[HSE06 on r2SCAN+rVV10 geometries] Lu-doped layered hexagonal GaN (33.3% of cation sites, layers held flat), clamped to the wurtzite phase's (0001) plane at +2% biaxial strain, one quasi-random Ga32Lu16N48 cell (remark: not checked against measurements): energy difference from the wurtzite film, E − E_film(wurtzite) = 271.0 meV per formula unit
[HSE06] an O vacancy near the interface of HfO2/SiO2 on Si(001), 0.8 Å into the amorphous SiO2 from interface 3, the second interface of SiO2 with HfO2, at a site bonded to 2 Hf + 1 Si (remark: one site in one model; the defect moves or rebonds away from this site): total spin moment in charge state 0 = 0.00 μB, smallest Hf-Hf interatomic distance across the vacant site (charge state 0) = 3.36 Å
[HSE06] N dangling bond back-bonded to two Si with H added, near the interface of Si3N4 with the polar faces of Al0.25Ga0.75N, 3.4 Å into the amorphous Si3N4 from interface 2, the N face, (000-1), of Al0.25Ga0.75N against Si3N4 (remark: one site in one model; shallow levels aren't counted; a lower structure may be missing; a form with H as a separate proton is probably lower): charge state with the lowest formation energy at every Fermi level in the Al0.25Ga0.75N gap = 0.00 e
[ωB97X-D3(BJ)] precursor complex in the gas-phase ligand metathesis of Ta(CH3)3Cl2 with SiH3N(CH3)2 yielding Ta(N(CH3)2)(CH3)2Cl2 and SiH3CH3, singlet: d(Ta–C) for the bond broken by the reaction = 2.16 Å, MBO(Ta–C) for the bond broken during the reaction = 1.11, d(Si–N) for the bond broken by the reaction = 1.78 Å, MBO(Si–N) for the bond broken during the reaction = 0.92, Ta–N distance (bond formed in the reaction) = 2.66 Å, Mayer bond order for the tantalum–nitrogen bond established in the course of the reaction = 0.22
[optB88-vdW//rev-vdW-DF2] adsorbed SiH2I on tetragonal WSi2(112) (Si termination, Si precoverage 14.5 nm⁻²), 1.24 nm² cell (remark: the same calculation in rev-vdW-DF2 missed its lab check on clean surfaces; an adsorbed state may be short-lived; the search may have missed a lower arrangement of the layer): formation energy taking SiH4(g), HI(g) and H2(g) as reference states = -1.86 eV
[DD-RSH-CAM + a hydrogenic model with r2SCAN's band mass] rock-salt PbSe [Fm-3m, no. 225], As incorporated on the Pb sublattice (As_{Pb}) (remark: spin-orbit coupling matters here, and is left out; this method missed its lab check): (0/+) donor level above the valence band = 0.54 eV, (0/+) donor level below the conduction band = 0.00 eV
[LAK on r2SCAN geometries] amorphous In-Ga-Zn-O (In:Ga:Zn = 1:3:6), O atom (bonded to 1 In, 1 Ga and 2 Zn at 1.86 to 2.27 Å), defect-free, quenched sample 6 (remark: such values missed their lab check; a learned potential made the glass): oxygen-17 quadrupolar coupling C_Q = 1.59 MHz
[PBEsol ΔSCF on r2SCAN+rVV10 geometries] bare monoclinic-phase HfO2 (001) substrate, O atom (bonded to C and Si; one of 2 alike) of intact adsorbed Si(OEt)4, coverage 0.95 per nm² (remark: not checked against measurements; the surface is metastable, as it has a lower form; partly dissociated, with a bond stretched by over 18%; at best metastable, as a reacted form is lower): O 1s core-electron binding energy shift (ΔCEBE) relative to O bonded to C and Si in the free TEOS molecule = 0.05 eV
[DD-r2SCAN] alpha-Al2O3 [R-3c, no. 167], F–Cl complex (F_{O}–Cl_{O}), in its lowest form at each charge (remark: its two charges lie on unlike sites or axes; not checked against measurements): (2-/0) transition level above the valence band = 8.95 eV, pressure coefficient of the (0/-2) transition level relative to the valence band maximum = 29 meV/GPa, pressure coefficient of the depth of the (0/-2) charge transition level below the conduction band edge = 22 meV/GPa
[r2SCAN on HSE06 geometries] diamond cubic Si [Fd-3m, no. 227], Zn–Te complex (Zn_{Si}–Te_{Si}), charge +1, spin 1/2, about Cs symmetry, nucleus: Te with 3 Si at 2.58 to 2.59 Å and 1 Zn at 2.69 Å, part of the defect, 3.94 Å from the atom with the most spin (remark: probably depends on the cell's size): atomic spin population (Voronoi partitioning) = 0.004 electrons
[r²SCAN] 4H-SiC, F–Sc complex (F_{i}–Sc_{Si}), 4H polytype, charge -2, Cs symmetry, local vibrational mode: the highest of 4, mostly of atoms other than the defect's F: harm. freq. = 1056 1/cm, harmonic LVM frequency ω with ¹³C instead of ¹²C at one C neighbor 2.24 Å from the defect F atom = 1022 1/cm
[r2SCAN on HSE06 geometries] monoclinic ZrO2 [P2_1/c, no. 14], Hf–C complex (Hf_{Zr}–C_{O}), charge +1, spin 1/2, on the O site with 3 Zr at a mean 2.09 Å, about C1 symmetry, nucleus: Zr with 7 O at 2.07 to 2.25 Å, 3.06 Å from the atom with the most spin: CQ(⁹¹Zr) = -35.0 MHz, atomic spin population (Voronoi partitioning) = 0.012 electrons